ωB97M-V//r²SCAN+rVV10 gives the reaction O-H* + InMe3 → O-InMe2* + CH4 (first ligand exchange) on α-quartz SiO2(10-10) with 7.6 vicinal silanol groups per nm² (1.31 nm² cell) (remark: not checked against measurements) an adsorption energy before reaction (negative if bound) of -0.78 eV, a reaction energy from separated reactants to separated products of -2.07 eV, an energy of the adsorbed products relative to the separated reactants, before desorption of -2.26 eV and a desorption energy of the gaseous product of 0.20 eV. HISS gives a La–Cu defect pair (La(Hf)–Cu(i)) in baddeleyite-type hafnium(IV) oxide (net spin 0 μB at charge 0 and 1 μB at charge -1, in a metastable form at charge 0) (remark: one charge is never the lowest (negative U); the host also self-traps holes; such values missed their lab check) a classical (Franck-Condon) emission energy for radiative hole capture at charge -1 of 4.54 eV.